DFT results

We ran WC on RuB2 (space group Pmmn) (+0.75% shear strain between [001] and [100]) and found that its density of states within about 0.2 eV of the Fermi level is 0.213 states/eV per atom.
When MoPt2-type WPt₂ (at 12 GPa) is calculated with r²SCAN, the density of states within about 0.2 eV of the Fermi level is 0.513 states/eV per atom and the mean Fermi velocity is 6.085 10⁵ m/s.
We ran r²SCAN+rVV10+SOC on SrLaAu2P2 (space group P-3m1) and found that its density of states within about 0.2 eV of the Fermi level is 0.333 states/eV per atom.
When A15 V3Si (space group Pm-3n) (-0.8% uniaxial strain along [111]) is calculated with AM05, the density of states within about 0.2 eV of the Fermi level is 1.532 states/eV per atom, the energy relative to the unstrained cell is 0.326 meV/atom and the uniaxial stress, positive in tension is -1.229 GPa.